Simulation summary

Co(Me-amd)2 adsorbed on Co/Si-terminated CoSi(100) precovered with 5.1 CH3 per nm², 1.56 nm² cell, Me-amd: N,N'-dimethylacetamidinate / rev-vdW-DF2 / nearest surface Si distance from adsorbate Co: 2.21 angstrom / d_min(Co_ads-Co_surf): 2.46 angstrom / nearest surface Co distance from adsorbate N: 1.98 angstrom / nearest surface Si distance from adsorbate N: 1.89 angstrom / longest cobalt-nitrogen bond length in the adsorbate: 2.15 angstrom / longest carbon-nitrogen bond length in the adsorbate: 1.48 angstrom